{"compound": "ordered Rb0.5K3.5HClBr2", "space_group": "Cm, no. 8", "method": "DFT (r2SCAN)", "remark": "doubtful", "electron effective mass [mₑ]": 0.85}